At the r2SCAN with HSE06 band edges level, interstitial Mo in MoO3 (Pna21) (in the growth that favours it most) (remark: further charges may be stable) shows a formation energy with Fermi level in mid gap of -2.80 eV.